First-principles data

| crystal | symmetry | case | functional | calculated smallest direct gap [eV] |
|---|---|---|---|---|
| ZrSiC2 | #160 | +4.5% biaxial strain in the (0001) plane, other dimensions held | PBE0 | 2.630 |